Simulation summary

Calculations on Y3U2O10 [C2/m] with HSE yield a calculated smallest direct gap of 1.77 eV.

Calculations on cubic K3OBr [Pm-3m, cubic] with HSE yield a calculated smallest direct gap of 2.15 eV and a calculated Eg (with SOC) of 2.14 eV.

Calculations on tetragonal BaMnRuP2 [P4/nmm, tetragonal] with r²SCAN yield a ΔHf of -1.06 eV/atom.

With r²SCAN+U, we obtain for triclinic CuW7(P2O7)8 [P-1, triclinic] a volume per atom of 13.1 A^3/atom.